DFT results

1. WMoTe₄, free-standing 2D crystal, +3% uniaxial strain along a shortest lattice vector: DFT (PBE) (remark: doubtful: the k-points may have missed a band edge, or a crossing of bands) effective mass of electrons 0.40 m0
2. 10H-SiC (space group P3m1), +3.6% uniaxial strain along [1-100]: TPSS effective mass of electrons 0.48 m0; vs experiment: unstrained SiC (phase not stated): electron mass 0.6 m_e (mean value)
3. GeSiO₄ (space group Cc): revPBE effective mass of electrons 0.76 m0
4. TaSbO₅ (space group I4mm): r2SCAN meta-GGA effective mass of electrons 1.00 m0
5. Sb₂SSeI₂, free-standing 2D crystal, -3% biaxial strain in its plane: PBE+D3 effective mass of electrons 0.51 m0
6. Cu₂InAlO₄ (space group P-3m1): DFT (PBE) effective mass of electrons 0.51 m0
7. Cd₅ZnS₃Se₃ (space group P3m1): r2SCAN meta-GGA effective mass of electrons 0.13 m0
8. B₆N₅As (space group Cm): DFT (PBEsol) (remark: doubtful: the gap is so narrow that the bands may be inverted) effective mass of electrons 0.43 m0
9. KLi2AuO2 (space group I4mm): mBJ effective mass of electrons 1.20 m0
10. Pb2HfZrO6 (space group P4mm), +1% biaxial strain in the (100) plane: DFT (PBE) effective mass of electrons 0.32 m0
11. Na₂TaNbS₆ (space group R3): rSCAN effective mass of electrons 0.54 m0
12. SnO₂ (space group C222₁): DFT (PBEsol) effective mass of electrons 0.49 m0; vs experiment: SnO2 (P42/mnm): electron mass 0.3 m_e (density-of-states)
13. HInO₂ (space group Pmn2₁), +3% uniaxial strain along [001], other dimensions held: DFT (PBEsol) effective mass of electrons 0.22 m0
14. NaNbO₃ (space group R3c): DFT (PBEsol) effective mass of electrons 0.85 m0
15. TlAg2I3 (space group Cmcm): DFT (PBEsol) effective mass of electrons 0.23 m0
16. HfSiO₄ (space group P-42₁m), on the lattice of HfTiO4: r2SCAN meta-GGA effective mass of electrons 0.60 m0
17. MgZn₃S₄ (space group Pmm2): LAK effective mass of electrons 0.24 m0
18. ScNbO₄ (space group P-4m2), at 6 GPa: DFT-LDA (remark: doubtful) effective mass of electrons 0.56 m0
19. Zn3SiO5 (space group P4/nmm), +1% biaxial strain in the (001) plane, other dimensions held: DFT (PBE) effective mass of electrons 0.27 m0
20. GaAl₅As₆ (space group Pmm2): GLLB-SC (remark: doubtful) effective mass of electrons 0.35 m0
21. Pb₂AlNbO₆ (space group Pmm2): r2SCAN meta-GGA (remark: doubtful) effective mass of electrons 0.97 m0
22. In₃AlN₄ (space group Pm): r2SCAN meta-GGA effective mass of electrons 0.11 m0
23. HfZrSnGeO₈ (space group Pm), -1.5% uniaxial strain along [001]: DFT (PBEsol) effective mass of electrons 0.38 m0
24. Na3SbO4 (space group P-43n), -1% biaxial strain in the (111) plane: DFT (PBEsol) effective mass of electrons 0.40 m0